Computed values

DFT-LDA gives hexagonal PtRu (P$\bar{6}$m2) ((11$\bar{2}$0) biaxial strain, ε = -3%) a DOS within ~0.2 eV of E$_F$ of 1.269 states/eV per atom and a mean carrier speed at the Fermi energy of 3.743 10⁵ m/s.

revPBE predicts that VTiGeSi3 (C2) has a DOS within ~0.2 eV of E$_F$ of 0.349 states/eV per atom.

r²SCAN gives tetragonal InO$_2$Pb (P4/mmm) a DOS within ~0.2 eV of E$_F$ of 0.276 states/eV per atom and a mean carrier speed at the Fermi energy of 5.294 10⁵ m/s.

rVV10 gives rhombohedral Pb$_3$Si$_7$ (R3m) a DOS within ~0.2 eV of E$_F$ of 0.084 states/eV per atom.